Simulation summary

crystal & system & method & remark & (+1/0) charge transition level above the Si VBM [eV] \\
\hline
H interstitial near the SiO$_2$/Si(001) interface (model 2) & 7.0 Å into the Si from interface 2, bonded to 2 Si at charge +1, bonded to 1 Si at charge -1 & r²SCAN & one site in one model; a metastable level in HSE06; the same calculation in HSE06 missed its lab check & 0.55 \\
N_Si–H complex near the Si(001)/Si$_3$N$_4$ interface & Si side of interface 2, d = 9.0 Å & r²SCAN & one site in one model; one charge is only metastable; the passivant doesn't stay bonded at the defect; the same calculation in HSE06 missed its lab check & -0.55 \\